ordered In0.25Al0.5Ga0.25As0.5Sb0.5 (Pm) / LDA / energy of mixing from InGa3As2Sb2 and InAl3As2Sb2 in the Pm structure: 2.923 meV/atom